rearranged surface-fluorinated wz-ZnO(10-10) slab bearing F, with HF adsorbed at an areal density of 4.5 nm⁻², removal of one surface atom as ZnF2(g), 1.34 nm² cell / RPBE//r²SCAN+rVV10 (remark: not checked against measurements; a rebuilt layer, which a real surface needn't reach; an upper bound) / E_rem, lowest value among the sites found, any ligands sourced from the surface: 0.43 eV
gas-phase dissociative ionization e⁻ + MoCp(allyl)(CO) → MoCp(allyl)⁺ + CO + 2 e⁻ / PBE0-D3(BJ)//ωB97X-D3(BJ) (remark: not checked against measurements; a ground state's spin is unsure) / thermochemical threshold Eth(0 K): 7.98 eV
HF on the unhydroxylated, clean rutile TiO2(110) slab, coverage 0.87 per nm², reacted: split into F (on Ti) and H (on O), 1 F-H bond opened / r²SCAN+rVV10 (remark: not checked against measurements; depends on the slab's thickness) / E_ads for reactive adsorption from the gas phase (negative if exothermic): -1.71 eV
OH-terminated amorphous Al2O3 (7.2 OH nm⁻²), surface O atom (bonded to H and 3 Al; donating an H bond to O; 2.9 Å below the surface's top heavy atom) / HSE06 ΔSCF on r²SCAN+rVV10 geometries (remark: one small patch, and a learned potential made the glass; the surface is metastable, as it has a lower form) / O 1s core-electron binding energy (CEBE) relative to vacuum after calibration to a single measured line: 537.32 eV / EB(O 1s) − EB(substrate O 1s): 1.33 eV
interstitial H atom close to the interface between SiO2 and Si(001) (model no. 2), 1.9 Å into the Si from interface 2, bonded to 2 Si at charge +1, bonded to 1 Si at charge -1, Fermi level at the VBM of Si, against H2 molecules / r²SCAN (remark: one site in one model; not checked against measurements) / formation energy, charge state +1: 0.49 eV / formation energy, charge state 0: 0.81 eV / formation energy, charge state -1: 1.39 eV
borophosphosilicate glass with three B and two P to 14 Si (modelled as Si28B6P4O75), reaction P-O + H2O → P-OH + H-O of one molecule with one P-O bond, at one 1.56 Å bond picked as typical, with the attacked P bonded to 4 O, and the leaving O to 1 P and 1 Si at an angle of 147° to the bond / r²SCAN on r²SCAN+rVV10 geometries (remark: barely checked against measurements; the glass is a bond-switching model; other bonds change too; probably about 0.2 eV too low, to judge by coupled cluster on molecules; the highest of 2 saddles; the H passes by way of another atom; includes the molecule's move from another atom, where it may react more easily; a higher saddle may lie on the way) / energy barrier relative to the most stable pre-reaction complex at the bond: 1.77 eV
fluorinated silica glass (SiOF) at 7 at.% F (simulated as Si36F8O68), one H2 molecule, at one cell's bottleneck, in a ring of 8 Si and 8 O atoms, centred 2.4 Å from the nearest atom of the undisturbed glass, closest contact H to O 2.51 Å / r²SCAN on r²SCAN+rVV10 geometries (remark: not checked against measurements; the glass is a bond-switching model) / activation energy for permeation, from the gas phase to the top of the easiest path through the glass: 0.20 eV / diffusion barrier (highest point on the lowest-barrier path through the glass, relative to the lowest-energy site): 0.23 eV
gaseous [Ge(NEt2)2]2 / PBE0-D3(BJ) / molecular dipole: 1.14 D / ε_HOMO: -5.35 eV / calculated HOMO-LUMO energy gap: 5.07 eV / ZPE: 1468.1 kJ mol⁻¹ / S°_298: 800 J/(mol K) / harmonic IR peak position of the most intense band: 3121 cm⁻¹